First-principles data

## monoclinic HfO2 (P21/c), vacancy of O next to a vacancy of O, charge -3, spin 1/2, on the O site with 4 Hf at a mean 2.20 Å and the O site with 4 Hf at a mean 2.20 Å, about Ci symmetry, nucleus: O with 3 Hf at 1.99 to 2.38 Å, 4.67 Å from the atom with the most spin, mean of 2 alike
HSE06 results
isotropic part of the ¹⁷O hyperfine tensor: -4.38 MHz
¹⁷O axial hyperfine parameter b with A∥ = a + 2b: -0.45 MHz
¹⁷O quadrupole coupling constant: -0.57 MHz
electric field gradient asymmetry parameter: 0.47
atomic spin population (Voronoi partitioning): 0.003 electrons
site-projected net spin of p character (PAW sphere): 0.001 electrons

## monoclinic zirconia, Fe on the Zr site (Fe_Zr), charge +1, spin 5/2, about C1 symmetry, nucleus: O with 1 Fe at 1.80 Å and 2 Zr at 2.17 to 2.21 Å, 1.8 Å from the atom with the most spin
DD-PBE0 on HSE06 geometries results
isotropic part of the ¹⁷O hyperfine tensor: -5.76 MHz
¹⁷O axial hyperfine parameter b with A∥ = a + 2b: -4.19 MHz
¹⁷O quadrupole coupling constant: -4.78 MHz
atomic spin population (Voronoi partitioning): 0.147 electrons

## β-gallium oxide, C-H pair (C_O–H_i), charge 0, spin 1/2, on the O site with 3 Ga at a mean 1.91 Å, about Cs symmetry, nucleus: O with 3 Ga at 1.83 to 1.97 Å, 3.03 Å from the atom with the most spin, mean of 2 alike
PBEsol on HSE06 geometries results
remark: this charge is never the stable one
isotropic part of the ¹⁷O hyperfine tensor: -16.2 MHz
¹⁷O axial hyperfine parameter b with A∥ = a + 2b: -7.90 MHz
¹⁷O quadrupole coupling constant: 5.47 MHz
atomic spin population (Voronoi partitioning): 0.051 electrons

## alpha-quartz silica (#154), Cu interstitial defect (Cu_i), charge 0, spin 1/2, about C2 symmetry, nucleus: O with 2 Si at 1.60 to 1.71 Å, 2.5 Å from the atom with the most spin, mean of 2 alike
r2SCAN on HSE06 geometries results
remark: this charge is never the stable one; in a test radical the isotropic part was over 25% off the all-electron value
isotropic part of the ¹⁷O hyperfine tensor: -124 MHz
¹⁷O axial hyperfine parameter b with A∥ = a + 2b: -24.5 MHz

## rutile titanium dioxide (#136), H interstitial defect (H_i), charge 0, spin 1/2, about C1 symmetry, nucleus: O with 3 Ti at 1.88 to 2.02 Å, 2.02 Å from the atom with the most spin
DD-PBE0 on HSE06 geometries results
isotropic part of the ¹⁷O hyperfine tensor: 6.69 MHz
¹⁷O axial hyperfine parameter b with A∥ = a + 2b: -3.21 MHz
atomic spin population (Voronoi partitioning): 0.014 electrons

## IGZO (InGaZnO4) (#10), O interstitial (O_i), Ga and Zn ordered in rows, charge -1, spin 1/2, about Cs symmetry, nucleus: O with 1 Ga at 1.92 Å, 2 Zn at 1.95 to 1.96 Å and 1 O at 2.08 Å, part of the defect and with the most spin
DD-PBE0 on HSE06 geometries results
remark: this charge is never the stable one; the state is in doubt
isotropic part of the ¹⁷O hyperfine tensor: -60.8 MHz
¹⁷O axial hyperfine parameter b with A∥ = a + 2b: -81.6 MHz
¹⁷O quadrupole coupling constant: -6.95 MHz
atomic spin population (Voronoi partitioning): 0.500 electrons

## sapphire (alumina), Fe interstitial defect (Fe_i), charge +3, spin 1/2, about Ci symmetry, nucleus: O with 1 Fe at 1.88 Å and 4 Al at 1.91 to 2.16 Å, 1.88 Å from the atom with the most spin, mean of 2 alike
DD-PBE0 on HSE06 geometries results
isotropic part of the ¹⁷O hyperfine tensor: 0.63 MHz
¹⁷O axial hyperfine parameter b with A∥ = a + 2b: -4.84 MHz
¹⁷O quadrupole coupling constant: -2.88 MHz
atomic spin population (Voronoi partitioning): 0.007 electrons

## bixbyite indium oxide, vacant In site (Va_In), charge -2, spin 1/2, on the In site with 6 O at a mean 2.19 Å, about C1 symmetry, nucleus: O with 4 In at 2.17 to 2.26 Å, 2.73 Å from the atom with the most spin
r2SCAN on HSE06 geometries results
remark: this charge is never the stable one; in a test radical the isotropic part was over 25% off the all-electron value
isotropic part of the ¹⁷O hyperfine tensor: -5.10 MHz
¹⁷O axial hyperfine parameter b with A∥ = a + 2b: -9.77 MHz